First-principles data

Crystal, Symmetry, System, Method, Remark, Formation energy [eV]
AsP3, R3, "neutral P vacancy, 36-atom cell, As-rich", SCAN+rVV10, doubtful: it includes the strain energy of another functional's geometry, 2.16
ScNbRuRh, F-43m, "neutral Nb-on-Rh antisite, 32-atom cell, from the pure elements", DFT-PBEsol, -, 0.77
Ta3W3Mo, R3m, "neutral Ta vacancy (next to 2 Ta and 6 W), 28-atom cell, from the pure elements", optB88-vdW, doubtful: it includes the strain energy of another functional's geometry, 3.66
ordered Hg₀.₅Zn₀.₅Se, Pmn2₁, "neutral Se vacancy (next to 1 Hg and 3 Zn), 32-atom cell, from the pure elements", DFT-r2SCAN, -, 2.09
SrAu₄Sb, F-43m, "neutral B at an interstitial site, 24-atom cell, from the pure elements", DFT-HSE06, doubtful: it includes the strain energy of another functional's geometry, 1.64
ZrPt6Al, P4/mmm, "neutral Pt-on-Zr antisite, 32-atom cell, from the pure elements", optPBE-vdW, doubtful: it includes the strain energy of another functional's geometry, 4.63
Cd₆STe₅, C222, "neutral Te vacancy (site 1 of 3), 24-atom cell, from the pure elements", DFT-HSE06, doubtful: it includes the strain energy of another functional's geometry, 2.75
InGaSTe, P-6m2, "neutral O at an interstitial site, 32-atom cell, from the pure elements", r²SCAN+rVV10, -, -0.86
CrNi₃, P4/mmm, "neutral Ni vacancy (next to 12 Ni), 36-atom cell, Cr-rich", MACE-MPA-0 (machine-learned potential), -, 1.42
Zr₃GeSi, C2/m, "neutral Zr vacancy (next to 2 Ge and 4 Si), 30-atom cell, from the pure elements", DFT-r2SCAN, -, 4.06
Pd₃NiGe₄, Pm, "neutral Pd vacancy (site 2 of 3), 32-atom cell, from the pure elements", SevenNet-l3i5 (machine-learned potential), -, 1.22
Pd₅Au₂Zn₂, C2/m, "neutral Zn vacancy, 36-atom cell, from the pure elements", r²SCAN+SOC, doubtful: it includes the strain energy of another functional's geometry, 2.15